Calculated properties

compound, case, theory, remark, result
beta-Ga2O3 (010) (clean surface), "Mo atom (bonded to 2 O and 2 Cl, and to 2 O of the surface) of intact adsorbed MoO2Cl2, 0.73 nm⁻² coverage", r2SCAN on r2SCAN+rVV10 geometries, "the surface is metastable, as it has a lower form; at best metastable, as a reacted form is lower; less sure, as electrons probably drifted into a level that the hole pulls down", "Bader atomic charge q(Mo) in the core-hole final state, hole charge counted 2.31 e; extra electrons in the adsorbate's Bader volumes with the core hole relative to the ground state (overestimate of charge transfer) 0.67"
pristine molybdenum (110) substrate, "surface Mo atom (bonded to 10 Mo, and to N of the adsorbate; 0.1 Å above the adsorbate-free surface's top heavy atom) beside intact adsorbed tBuNH2, 0.89 nm⁻² coverage", r2SCAN on r2SCAN+rVV10 geometries, -, "Bader charge on Mo in the ground state 0.20 e; Bader atomic charge q(Mo) in the core-hole final state, hole charge counted -0.24 e"
"Si0.5Ge0.5(100) with Si–OH and Ge–H on every dimer, alternating sides along the dimer row", "Mo atom (in F6Mo; bonded to 6 F, and to Ge of the surface) of reacted MoF6 (split into F5Mo (on Ge) and F (on Si)), 0.82 nm⁻² coverage", r2SCAN on r2SCAN+rVV10 geometries, one random arrangement of the alloy; other products may be lower, Bader charge on Mo in the ground state 2.60 e
amorphous InGaZnO4 with 6.9 OH per nm², "Mo atom (in F4HMoO; bonded to 4 F and O, and to 2 O of the surface) of the adsorbed product of the step O-MoF5* + H2O → O-MoF4(OH)* + HF (earlier: MoF6 binds at O-H and loses F as HF), coverage 0.86 per nm²", r2SCAN on r2SCAN+rVV10 geometries, "one small patch, and a learned potential made the glass; the surface is metastable, as it has a lower form; the product may have lower forms", Bader charge on Mo in the ground state 3.02 e